Formula  Symmetry  Case  Theory  Near-Fermi-level density of states (DOS, window half-width ≈ 0.2 eV) [states/eV per atom]  Degree of spin polarisation around EF [%]  Maximum local spin moment [μB]  lab value
NpCo₂  Fd3̄m  (001) plane strained biaxially by +0.75%  r2SCAN meta-GGA  1.595  57.73  3.363  unstrained NpCo2 (cubic Laves phase (MgCu2 type), Fd-3m): ordered moment = 0.5 μB (for Np, neutron diffraction or Mössbauer)